Computed values

Crystal  System  Method  Remark  O 1s binding energy (referenced to the vacuum level of the adsorbate-free surface, calibrated to one measured line) [eV]  O 1s relative binding energy (substrate line set to zero) [eV]
SiO2 (amorphous, 4.1 surface OH per nm²)  surface O atom (bonded to Si, and to Zr of the adsorbate; 0.5 Å below the adsorbate-free surface's top heavy atom; one of 3 alike) beside the adsorbed product of the step O-H* + (O)2Zr(C5H5)(NMe2)* → (O)3Zr(C5H5)* + HNMe2 (earlier: ZrCp(NMe2)3 binds at O-H and loses NMe2 as HNMe2, then the grafted group loses NMe2 as HNMe2 to another O-H), θ = 0.69 nm⁻²  HSE06 ΔSCF on r2SCAN+rVV10 geometries  its lab check passed, but had no case like this; one small patch, and a learned potential made the glass; the surface is metastable, as it has a lower form; the product may have lower forms  536.92  -1.25